DFT results

Compound & Space group & Functional & E$_{form}$ [eV per atom] \\
\hline
Ca$_3$La$_3$Sn$_4$ & Amm2 & r2SCAN & -0.83 \\
Ag$_3$Au$_4$Ge & I4/mmm & r2SCAN & 0.02 \\
scheelite-type gadolinium vanadate & - & r2SCAN & -3.23 \\
NiGe$_4$ & P4/mmm & r2SCAN+rVV10 & 0.07 \\
Sr$_4$CaPd$_2$ & Ima2 & r2SCAN & -0.34 \\
Ba$_4$Y$_2$Cu$_5$PdO$_{14}$ & Pmmm & r2SCAN & -2.04 \\
Co4Ni2Rh3 & C2/m & r2SCAN & 0.03 \\
La$_6$Ru$_2$Ge & C2/c & r2SCAN & -0.36 \\